CdIn2GeN4 in I-42m by r²SCAN => elongation of the equilibrium shape 1, flatness of the equilibrium shape 1.13, share of the equilibrium shape on its main form of face 35 %, mean surface energy of the equilibrium shape 1.61 J/m², formation energy of a 5 nm particle 0.096 eV per atom, sphericity of the equilibrium shape 0.93
Eu2Ge in Pnma by r²SCAN => formation energy -0.70 eV/atom